{"compound": "In3PAs2", "space_group": "I-4m2", "system": "(100) surface, 4.3 Å film", "method": "r2SCAN", "mean distance to the closest neighbouring atom [Å]": 2.543, "slab thickness between the outermost nuclei [Å]": 3.410, "minimum interatomic distance [Å]": 2.479}
{"compound": "Ca1 Ge3 V1(10-10)", "space_group": "P63/mmc", "system": "5.3 Å film", "method": "r2SCAN", "mean distance to the closest neighbouring atom [Å]": 2.654, "slab thickness between the outermost nuclei [Å]": 4.244, "minimum interatomic distance [Å]": 2.537}
{"compound": "Y2ScGe2", "space_group": "P4/mbm", "system": "(101) surface, 9.1 Å film", "method": "r2SCAN", "mean distance to the closest neighbouring atom [Å]": 2.770, "slab thickness between the outermost nuclei [Å]": 8.227, "minimum interatomic distance [Å]": 2.531}
{"compound": "Cl3 Hg1 Tl1(0 1 0)", "space_group": "Pnma", "system": "6.4 Å film", "method": "PBEsol", "mean distance to the closest neighbouring atom [Å]": 2.581, "slab thickness between the outermost nuclei [Å]": 6.090, "minimum interatomic distance [Å]": 2.322}
{"compound": "O2 V1(1 1 0)", "space_group": "Cmcm", "system": "4.7 Å film", "method": "r2SCAN", "mean distance to the closest neighbouring atom [Å]": 1.767, "slab thickness between the outermost nuclei [Å]": 2.930, "minimum interatomic distance [Å]": 1.682}
{"compound": "Al1 As2 Ga4 P3(11-20)", "space_group": "R3m", "system": "5.9 Å film", "method": "HSE06", "mean distance to the closest neighbouring atom [Å]": 2.363, "slab thickness between the outermost nuclei [Å]": 4.509, "minimum interatomic distance [Å]": 2.322}
{"compound": "Ag1 Ba1 Bi1(1 0 0)", "space_group": "P4/nmm", "system": "5.0 Å film", "method": "r2SCAN", "mean distance to the closest neighbouring atom [Å]": 3.017, "slab thickness between the outermost nuclei [Å]": 2.514, "minimum interatomic distance [Å]": 2.933}
{"compound": "C2 Nb1 Ti1(1 1 0)", "space_group": "P4/mmm", "system": "6.6 Å film", "method": "r2SCAN", "mean distance to the closest neighbouring atom [Å]": 2.148, "slab thickness between the outermost nuclei [Å]": 4.521, "minimum interatomic distance [Å]": 2.083}
{"compound": "Ge2C", "space_group": "I41/amd", "system": "(110) surface, 14.7 Å film", "method": "r2SCAN", "mean distance to the closest neighbouring atom [Å]": 1.979, "slab thickness between the outermost nuclei [Å]": 13.42, "minimum interatomic distance [Å]": 1.825}
{"compound": "La2Ir2Pt2P3", "space_group": "I-4m2", "system": "(100) surface, 8.2 Å film", "method": "r2SCAN", "mean distance to the closest neighbouring atom [Å]": 2.502, "slab thickness between the outermost nuclei [Å]": 6.739, "minimum interatomic distance [Å]": 2.338}
{"compound": "Cr1 Ni4(1 0 0)", "space_group": "I4/m", "system": "8.3 Å film", "method": "r2SCAN", "remark": "doubtful", "mean distance to the closest neighbouring atom [Å]": 2.383, "slab thickness between the outermost nuclei [Å]": 7.529, "minimum interatomic distance [Å]": 2.351}
{"compound": "Bi2 U1(0 0 1)", "space_group": "P4/nmm", "system": "8.8 Å film", "method": "PBEsol", "remark": "not the ground state", "mean distance to the closest neighbouring atom [Å]": 3.175, "slab thickness between the outermost nuclei [Å]": 6.380, "minimum interatomic distance [Å]": 3.119}
{"compound": "Ta2TiSiC4", "space_group": "P3m1", "system": "(11-20) surface, 6.5 Å film", "method": "r2SCAN", "mean distance to the closest neighbouring atom [Å]": 1.933, "slab thickness between the outermost nuclei [Å]": 5.101, "minimum interatomic distance [Å]": 1.794}
{"compound": "Au8 Cu1 Ge2(0 1 0)", "space_group": "C2/m", "system": "5.3 Å film", "method": "PBEsol", "mean distance to the closest neighbouring atom [Å]": 2.637, "slab thickness between the outermost nuclei [Å]": 4.016, "minimum interatomic distance [Å]": 2.466}
{"compound": "Ag1 Rh2 Sn2", "system": "(100) thin film, about 11 Å thick (on the ordered crystal's own axes), with Pd for the outermost Rh", "method": "PBEsol", "mean distance to the closest neighbouring atom [Å]": 2.709, "height difference Δz between the highest and lowest atoms [Å]": 9.935, "substituent–host nearest-neighbor distance in the film [Å]": 2.655}
{"compound": "Ga2 Pt2 Zn1", "system": "(100) thin film, about 14 Å thick (on the ordered crystal's own axes), with Al for the outermost Ga", "method": "PBEsol", "mean distance to the closest neighbouring atom [Å]": 2.530, "height difference Δz between the highest and lowest atoms [Å]": 12.44, "substituent–host nearest-neighbor distance in the film [Å]": 2.513}
{"compound": "LiBaBi", "space_group": "P4/nmm", "system": "(100) surface, 7.5 Å film", "method": "PBEsol", "mean distance to the closest neighbouring atom [Å]": 2.967, "slab thickness between the outermost nuclei [Å]": 7.034, "minimum interatomic distance [Å]": 2.695}
{"compound": "Ce1 Cs2 I6(1 1 1)", "space_group": "Fm-3m", "system": "13.6 Å film", "method": "PBEsol", "mean distance to the closest neighbouring atom [Å]": 3.215, "slab thickness between the outermost nuclei [Å]": 10.23, "minimum interatomic distance [Å]": 2.978}
{"compound": "Pb1 Se5 Sn4(1 0 0)", "space_group": "C2/m", "system": "6.1 Å film", "method": "r2SCAN", "remark": "doubtful: the cells may differ in a second way, such as a distortion that only some of them made, so their differences needn't come from the stated change", "mean distance to the closest neighbouring atom [Å]": 2.735, "slab thickness between the outermost nuclei [Å]": 4.946, "minimum interatomic distance [Å]": 2.584}
{"compound": "Ag1 As1 In2 Se2(1 0 0)", "space_group": "I-4m2", "system": "8.5 Å film", "method": "r2SCAN", "mean distance to the closest neighbouring atom [Å]": 2.585, "slab thickness between the outermost nuclei [Å]": 7.267, "minimum interatomic distance [Å]": 2.500}
{"compound": "Co3 Rh2 Ru2(11-20)", "space_group": "R3m", "system": "3.9 Å film", "method": "r2SCAN", "remark": "doubtful", "mean distance to the closest neighbouring atom [Å]": 2.407, "slab thickness between the outermost nuclei [Å]": 2.590, "minimum interatomic distance [Å]": 2.190}
{"compound": "Pt2 S4 Te2 V1", "space_group": "C2/m", "system": "2D form, 1 layer", "method": "r2SCAN+D3(BJ)", "mean distance to the closest neighbouring atom [Å]": 2.454, "height difference Δz between the highest and lowest atoms [Å]": 3.600, "unit cell dimension a [Å]": 3.527, "unit-cell edge length b [Å]": 18.66}
{"compound": "Al3 V4(1 0 0)", "space_group": "I4/mmm", "system": "6.2 Å film", "method": "r2SCAN", "mean distance to the closest neighbouring atom [Å]": 2.491, "slab thickness between the outermost nuclei [Å]": 4.889, "minimum interatomic distance [Å]": 2.369}
{"compound": "In1 Nb1 Ti2(0 0 1)", "space_group": "Cmcm", "system": "4.7 Å film", "method": "r2SCAN", "remark": "doubtful: the cells may differ in a second way, such as a distortion that only some of them made, so their differences needn't come from the stated change", "mean distance to the closest neighbouring atom [Å]": 2.713, "slab thickness between the outermost nuclei [Å]": 3.158, "minimum interatomic distance [Å]": 2.628}